Calculated properties

Calculations on substitutional chromium on the aluminum site (CrAl) in tetragonal ordered In0.5Al0.5P (P-4m2, #115) (μi = μi(pure element) for every species) with rev-vdW-DF2 with HSE06 band edges (remark: not checked against measurements) yield a ΔHf (EF = E_VBM + Eg/2) of 2.03 eV and a favoured charge state with the Fermi energy at the middle of the band gap of 0.00 e.
Calculations on Au on Zn's site in MgZnSe2 (P-4m2) (an ordered alloy, with the pure elements as reservoirs) with rev-vdW-DF2 with HSE06 band edges (remark: not checked against measurements) yield a ΔHf (EF = E_VBM + Eg/2) of 2.31 eV and a favoured charge state with the Fermi energy at the middle of the band gap of -1 e.
Calculations on substitutional niobium on the gallium site (NbGa) in cubic ordered Ga0.75Al0.25P (P-43m, #215) (chemically ordered alloy, elemental reservoirs (Δμi = 0 for all species)) with rev-vdW-DF2 with HSE06 band edges (remark: not checked against measurements) yield a ΔHf (EF = E_VBM + Eg/2) of 2.01 eV and a favoured charge state with the Fermi energy at the middle of the band gap of 0.00 e.